Simulation summary

[GGA-PBEsol] scandium monosulfide (ScS) in P6_3/mmc: B0 = 111 GPa
[r2SCAN+rVV10] orthorhombic cesium calcium iodide: mass density = 4.26 g/cm^3, energy relative to the most stable decomposition products = -24 meV atom⁻¹, atomization energy per atom = 3.31 eV atom⁻¹; vs lab value: density = 4.1 g/cm³ (single crystal)
[HSE] Ba4CeO6 in R-3c: computed band gap Eg = 4.16 eV
[r²SCAN] CoIrBe2 (311) in Fm-3m: electron work function = 4.61 eV
[r2SCAN+rVV10] Hg2GeSiAs4 in I-4: mass density = 6.82 g/cm^3, energy relative to the most stable decomposition products = 47 meV atom⁻¹, atomization energy per atom = 2.84 eV atom⁻¹, density of states at the Fermi energy = 0.00 per eV per atom
[r²SCAN] Co3Al2Si (103) in P4/mmm (remark: on (103), O next to Al, H to Co): r2SCAN activation energy for dissociation of adsorbed H2O = 0.44 eV, r2SCAN activation energy for H2O dissociation from the gas phase = 0.09 eV, transition-state energy ETS for dissociative adsorption of H2O (r²SCAN) = 0.093 eV
[the study of adsorption in the RPA (on RPBE's orbitals and structures)] Pd4Cu (001) in I4/mmm: ΔE_RPA(top − best non-top site) for CO = 0.27 eV, energy of on-top H relative to its most favourable other adsorption site in the random phase approximation = 0.53 eV
[r²SCAN] Ba12La8Ti8Nb7SbO60 in P3m1: cell volume per atom = 13.4 Å³/atom
[r2SCAN+rVV10] MgHg3Se4 in P-43m: mass density = 6.93 g/cm^3, energy relative to the most stable decomposition products = 35 meV atom⁻¹, atomization energy per atom = 2.36 eV atom⁻¹
[r2SCAN+rVV10] hexaindium heptasulfide (In6S7) in P2_1/m, (101) surface plane: surface energy = 0.45 J/m2
[r2SCAN+rVV10] magnesium metagermanate ilmenite: B0 = 192 GPa; vs lab value: bulk modulus = 195 GPa (ilmenite, powder, isothermal, diamond anvil cell XRD)
[r2SCAN+rVV10] CsLaCdTe3 in Cmcm: net spin moment = 0.00 Bohr magnetons per atom